Simulation summary

Formula  Space group  System  Theory  Remark  Result
monoclinic Bi2SbGaTe6  No. 8  biaxially strained by +0.5% in the (100) plane  rev-vdW-DF2  doubtful  density of states within about 0.2 eV of the Fermi level 0.151 states/eV per atom
monoclinic FeCoB2  No. 11  ε_[100] = +2%, uniaxial  LDA  -  density of states within about 0.2 eV of the Fermi level 0.637 states/eV per atom; spin polarisation near the Fermi level -68.48 %; largest spin moment on one atom 1.208 μB
tetragonal GdCuAs2  No. 129  -  r2SCAN+D4  -  density of states within about 0.2 eV of the Fermi level 0.221 states/eV per atom; largest spin moment on one atom 7.023 μB
orthorhombic Nb2V2CN3  No. 44  -  r2SCAN+rVV10  -  density of states within about 0.2 eV of the Fermi level 0.492 states/eV per atom